Simulation summary

adsorbed Mn2 cluster on an α-cristobalite SiO2(101) slab with areal densities of 2.4 nm⁻² for OSi(CH3)3 and 2.4 nm⁻² for OH, minimum-energy configuration found, non-reacted with the surface / HSE06+D3(BJ)//r2SCAN+rVV10 (remark: the same calculation in r2SCAN+rVV10 missed its lab check; may include a change of the surface itself; an atom lies within the surface; rests on an intact structure that is metastable against reacting with the surface) / per-atom atomisation energy of the adsorbed cluster into gas-phase atoms, leaving the clean slab 0.39 eV
surface reaction N2H4(ads) → 2 NH2(ads) on Rh(211) with 1.7 preadsorbed Cp ligands per nm², A = 1.78 nm² / harmonic transition-state theory on rev-vdW-DF2 (remark: this method missed its lab check on clean surfaces' barriers; the search may have missed a lower arrangement of the layer) / log₁₀ of the forward rate constant k_f (s⁻¹) at 200 °C 10.6 / log₁₀ of the forward rate constant k_f (s⁻¹) at 300 °C 11.1 / log₁₀ of the forward rate constant k_f (s⁻¹) at 400 °C 11.4 / log10 of the site-normalized backward rate constant in s⁻¹ at unit coverages, 300 °C -9.5